Simulation summary

We ran DFT (LDA) on tetragonal (P42/nmc) ZrO2 with Ti on 6.25% of the cation sites (clamped to the polar phase's (111) plane at +2% biaxial strain, in its own lowest orientation, one quasi-random Zr30Ti2O64 cell) (remark: the same calculation in r2SCAN+rVV10 missed its lab check; the tetragonal cell is distorted, and is tetragonal only on average) and found that its tr(ε^S)/3 (static, relative) is 43.3, its out-of-plane static permittivity at fixed strain, fourfold axis about 55° from the film normal is 30.4, its lowest principal low-frequency permittivity at constant strain, electronic plus ionic is 20.4, its median principal value of the static relative permittivity tensor, constant strain is 37.7 and its largest principal static relative permittivity ε^S is 71.7.
When monoclinic (P21/c) Hf0.5Zr0.5O2 with Al on 9.38% of the cation sites and P on 9.38% of the cation sites (stress-free, one quasi-random Hf13Zr13Al3P3O64 cell) is calculated with DFT (LDA), the tr(ε^S)/3 (static, relative) is 18.0, the lowest principal low-frequency permittivity at constant strain, electronic plus ionic is 15.6, the median principal value of the static relative permittivity tensor, constant strain is 18.4 and the largest principal static relative permittivity ε^S is 20.0.
When lanthanum and germanium co-doped monoclinic ZrO<sub>2</sub> (P21/c) on 12.5% and 6.25% of cation sites respectively, with 3.12% of O sites vacant for charge compensation (relaxed lattice parameters and positions (zero stress), one Zr<sub>26</sub>La<sub>4</sub>Ge<sub>2</sub>O<sub>62</sub> SQS, no configurational averaging) is calculated with r²SCAN+rVV10, the tr(ε^S)/3 (static, relative) is 20.3, the lowest principal low-frequency permittivity at constant strain, electronic plus ionic is 17.5, the median principal value of the static relative permittivity tensor, constant strain is 21.4 and the largest principal static relative permittivity ε^S is 22.2.
We ran r²SCAN+rVV10 on polar orthorhombic (Pca21) ZrO<sub>2</sub> with Tm on 18.8% of the cation sites and compensating vacancies on 4.69% of the O sites (relaxed lattice parameters and positions (zero stress), one Zr<sub>26</sub>Tm<sub>6</sub>O<sub>61</sub> SQS, no configurational averaging) (remark: the polar phase is strongly distorted) and found that its tr(ε^S)/3 (static, relative) is 28.4, its long-axis (a) static dielectric constant, strain-clamped is 24.0, its κ along b (static, fixed strain) is 26.0 and its clamped static relative permittivity along the polar axis c is 35.4.
When tetragonal (P42/nmc) ZrO2 with Mg on 6.25% of the cation sites and compensating vacancies on 3.12% of the O sites (clamped to the polar phase's (111) plane at +2% biaxial strain, in its own lowest orientation, one quasi-random Zr30Mg2O62 cell) is calculated with DFT-r2SCAN (remark: the same calculation in r2SCAN+rVV10 missed its lab check; the tetragonal cell is distorted, and is tetragonal only on average), the tr(ε^S)/3 (static, relative) is 32.1, the out-of-plane static permittivity at fixed strain, fourfold axis about 55° from the film normal is 26.3, the lowest principal low-frequency permittivity at constant strain, electronic plus ionic is 21.2, the median principal value of the static relative permittivity tensor, constant strain is 33.1 and the largest principal static relative permittivity ε^S is 42.0.
When monoclinic P21/c HfO<sub>2</sub> with 3.12% Si substitution on the cation sublattice and 3.12% uncompensated vacancies on the O sublattice (relaxed lattice parameters and positions (zero stress), one Hf<sub>31</sub>SiO<sub>62</sub> SQS, no configurational averaging) is calculated with DFT-PBEsol (remark: not checked against measurements), the tr(ε^S)/3 (static, relative) is 19.0, the direction-averaged optical permittivity is 5.30, the lowest principal low-frequency permittivity at constant strain, electronic plus ionic is 15.2, the median principal value of the static relative permittivity tensor, constant strain is 18.9 and the largest principal static relative permittivity ε^S is 23.0.
We ran DFT-PBEsol on a perovskite cell of 4 SrTiO<sub>3</sub> units with co-substitution of 1 Sr by La and 1 Ti by Al (lowest arrangement found, (110) film at -2% biaxial strain, space group Pm, pseudocubic axes a ≤ b, single domain at 0 K and fixed strain) (remark: the same calculation in r2SCAN+rVV10 missed its lab check; for one orientation of the dopants; the cell is polar, so this may be a frozen ferroelectric's response; its symmetry isn't settled; omits the quantum motion that keeps real SrTiO3 non-polar) and found that its average static dielectric constant is 76.8, its static out-of-plane permittivity is 80.8, its static ε<sub>r</sub> (E ∥ a) is 92.8, its b-axis static k value is 92.8 and its static dielectric tensor component ε<sub>cc</sub> is 44.7.
When polar orthorhombic (Pca21) HfO<sub>2</sub> with La on 6.25% of the cation sites and compensating vacancies on 1.56% of the O sites ((111) thin film under +2% biaxial strain, one quasirandom Hf<sub>30</sub>La<sub>2</sub>O<sub>63</sub> supercell) is calculated with DFT-PBEsol (remark: not checked against measurements), the tr(ε^S)/3 (static, relative) is 27.0, the clamped out-of-plane dielectric constant of the film (static) is 25.1, the direction-averaged optical permittivity is 5.09, the long-axis (a) static dielectric constant, strain-clamped is 22.6, the κ along b (static, fixed strain) is 28.4 and the clamped static relative permittivity along the polar axis c is 29.9.
We ran DFT-r2SCAN on polar orthorhombic (Pca21) ZrO<sub>2</sub> with La on 12.5% of the cation sites and compensating vacancies on 3.12% of the O sites ((111) thin film under 0% biaxial strain, one quasirandom Zr<sub>28</sub>La<sub>4</sub>O<sub>62</sub> supercell) (remark: not checked against measurements; the polar phase is strongly distorted) and found that its tr(ε^S)/3 (static, relative) is 30.8, its clamped out-of-plane dielectric constant of the film (static) is 27.9, its direction-averaged optical permittivity is 4.91, its long-axis (a) static dielectric constant, strain-clamped is 24.3, its κ along b (static, fixed strain) is 32.2 and its clamped static relative permittivity along the polar axis c is 35.8.
We ran DFT-HSE06 on polar orthorhombic (Pca21) ZrO2 with Sb on 18.8% of the cation sites and compensating vacancies on 4.69% of the O sites (stress-free, one quasi-random Zr26Sb6O61 cell) and found that its tr(ε^S)/3 (static, relative) is 27.4, its long-axis (a) static dielectric constant, strain-clamped is 24.1, its κ along b (static, fixed strain) is 28.7 and its clamped static relative permittivity along the polar axis c is 29.6.
We ran DFT-PBEsol on tetragonal (P42/nmc) ZrO2 (clamped to the polar phase's (011) plane at +1% biaxial strain, in its own lowest orientation) (remark: the same calculation in r2SCAN+rVV10 missed its lab check; functionals disagree widely) and found that its tr(ε^S)/3 (static, relative) is 86.5, its static permittivity normal to the film at fixed strain, with its fourfold axis in the film's plane is 66.0, its lowest principal low-frequency permittivity at constant strain, electronic plus ionic is 18.6, its median principal value of the static relative permittivity tensor, constant strain is 66.0 and its largest principal static relative permittivity ε^S is 174.9.
When tetragonal (P42/nmc) Hf0.5Zr0.5O2 with La on 6.25% of the cation sites, Si on 3.12% of the cation sites and compensating vacancies on 1.56% of the O sites (stress-free, one quasi-random Zr15Hf14La2SiO63 cell) is calculated with DFT-PBEsol (remark: the same calculation in r2SCAN+rVV10 missed its lab check; the tetragonal cell is distorted, and is tetragonal only on average), the tr(ε^S)/3 (static, relative) is 40.7, the lowest principal low-frequency permittivity at constant strain, electronic plus ionic is 24.3, the median principal value of the static relative permittivity tensor, constant strain is 43.3 and the largest principal static relative permittivity ε^S is 54.4.